Compound	Space group	Case	Functional	Remark	Result
Li2SrAg2P2	R-3m	-	r²SCAN	-	volume 18.5 Å³/atom
CsKCd2P2	P-3m1	neutral Cs antisite on the K site (Cs(K)), 24-atom cell, chemical potentials of the pure elements	GGA-PBEsol	-	defect formation energy 0.24 eV
Ba2Cu6P3(10-10) slab	P-62m	d_slab = 13.3 Å	BEEF-vdW	-	density of states within about 0.2 eV of the Fermi level 0.235 states/eV per atom
Ga4Al4N7P	Cm	neutral Al vacancy (V(Al)) (site 2 of 4), 32-atom cell, chemical potentials of the pure elements	r2SCAN+D4	doubtful: it includes the strain energy of another functional's geometry	defect formation energy 3.38 eV
tin oxalate	C2/c	Ge substituting for Sn (Ge(Sn)), 1 out of 6	rVV10	-	calculated widest gap near the Fermi level 2.429 eV; calculated gap between filled and empty levels 2.429 eV
ordered Ga0.5Al0.5Cl2	P21/c	-	HSE	-	calculated widest gap near the Fermi level 5.253 eV; calculated gap between filled and empty levels 5.253 eV
CaPd2Sn	Pna21	(100) surface, 11.2 Å film	r²SCAN	-	density of states within about 0.2 eV of the Fermi level 0.536 states/eV per atom
Nb4GeC2Sb	P-6m2	(11-20) surface, 4.9 Å film	GGA-PBEsol	-	calculated band gap 0.00 eV
Cr2Al3	P4132	-	HSE12s	-	density of states within about 0.4 eV of the Fermi level 0.510 states/eV per atom
Pd4Se2Te5S	P1	-	MS-PBEl	doubtful: it includes the strain energy of another functional's geometry	energy of formation -0.23 eV/atom
SrCaHgAs2(110) slab	Cmc21	d_slab = 12.7 Å	GGA-PBEsol	-	surface energy 0.91 J/m2
PtCoGe	-	(010)-oriented slab, thickness: approx. 9 Å, indexing: ordered cell	optB88-vdW	-	density of states within about 0.2 eV of the Fermi level 0.885 states/eV per atom